Task: estimate the derived from HSE06, and from the study of self-trapping (r²SCAN, with the carrier's self-interaction removed), with any spin-orbit correction result for monoclinic Hf4As8O27 (space group P21).
Answer: calculated band gap (including any spin-orbit correction) minus the self-trapped electron level depth 1.52 eV

Task: estimate the r2SCAN result for neutral V_N in tetragonal MnScN (space group P4/mmm) (N-rich chemical potentials).
Answer: defect formation energy 4.0 eV

Q: What does r2SCAN give for monoclinic Sc3Hf4N8 (space group C2/m)?
A: The shear modulus G is 168 GPa and the Young's modulus is 403 GPa.

Q: What does DD-r²SCANH with spin-orbit coupling give for rhombohedral YGaF6 (space group R-3)?
A: The calculated band gap is 13.0 eV.